DFT results

InAl2PAs2 in Immm
functional: hybrid DFT (HSE06)
K0: 91 GPa

Ca2AsI in R-3m
functional: DFT-PBEsol
K0: 34 GPa